Simulation summary

formula, space group, case, theory, result
PtSnTe, Pca21, -, GGA-PBE, ρ 10.24 g/cm3; energy relative to the most stable decomposition products -65 meV/atom; cohesive energy 4.22 eV/atom; DOS(EF) 0.059 per eV per atom
Eu₂(SO₄)₃, #5, "U: 5, valence: 3", "r2SCAN+U, with Eu³⁺ and U = 5 eV", position of the highest occupied 4f level (r2SCAN+U) -4.1 eV; position of the lowest unoccupied 4f level (r2SCAN+U) 1.7 eV
Pb₂InTaO₆, #225, -, HSE06 hybrid DFT, magnetization M 0.00 μ_B/atom
Na₅Mn₃P₄, #111, -, r2SCAN meta-GGA, maximum local magnetic moment 3.83 Bohr magnetons; μ0M 0.20 T; spin polarization ratio at the Fermi energy (absolute value) 97 %; energy of the lowest non-ferromagnetic order relative to the ferromagnetic state -220 meV per magnetic atom
BaTe₂, #140, -, r2SCAN meta-GGA, ρ 5.49 g/cm3; energy relative to the most stable decomposition products -16 meV/atom
CaSm₃N, #221, -, r2SCAN meta-GGA, ρ 6.23 g/cm3; energy relative to the most stable decomposition products 170 meV/atom; DOS(EF) 0.93 per eV per atom
BaTcSi, P4/nmm, -, optB86b-vdW, ρ 6.00 g/cm3; energy relative to the most stable decomposition products 112 meV/atom; DOS(EF) 1.29 per eV per atom
Lu₂Fe₃Co, #166, -, r2SCAN meta-GGA, ρ 10.32 g/cm3; energy relative to the most stable decomposition products -32 meV/atom; cohesive energy 4.72 eV/atom; DOS(EF) 0.27 per eV per atom
KHf₂AsSe₃, #2, -, r2SCAN meta-GGA, calculated VBM–CBM gap 0.71 eV
CuSiO₂F₂, #11, -, HSE06 hybrid DFT, calculated VBM–CBM gap 4.54 eV
Sc₂Nb₃Si₄, #14, -, GGA-PBE, ρ 5.25 g/cm3; energy relative to the most stable decomposition products -81 meV/atom; cohesive energy 6.10 eV/atom; DOS(EF) 0.45 per eV per atom
CaNi(SeO₃)₂, #15, -, r2SCAN+U, calculated VBM–CBM gap 3.75 eV